Computed values

Be2CuCl6 [C2/c] / r2SCAN+rVV10 / valence-band separation E_v1 − E_v2 within the VBM spin channel 0.00 eV